DFT results

Task: estimate the PET-OMAD-S (machine-learned potential) result for Au2C3SeS2 [P-1] (remark: doubtful: the cell and its end members may not have kept one structure).
Answer: energy of mixing from Au2C3S3 and Au2C3Se3 in the P-1 structure 2.431 meV/atom

Q: What does HSE06 hybrid DFT give for Au4C6Se3S3 [P1] (remark: doubtful: it includes the strain energy of another functional's geometry)?
A: The energy of mixing from Au2C3S3 and Au2C3Se3 in the P-1 structure is -1.518 meV/atom.